1. PtS2 (platinum(IV) sulfide) (P-3m1, No. 164), [11-20] axis strained uniaxially by -0.5%: PBE+D3(BJ) lattice parameter a 3.579 Å, lattice parameter c 4.684 Å, mass density 8.313 g/cc, average nearest-neighbour interatomic distance 2.390 Å, minimum first-shell coordination distance d_min of S 2.390 Å, distance from S to its farthest first-shell neighbor 2.393 Å; vs observed: unstrained PtS2 (CdI2 type (C6), P-3m1): a = 3.54, c = 5.02 Å; unstrained PtS2 (hexagonal, P-3m1): density = 7.66 g/cm³ (powder)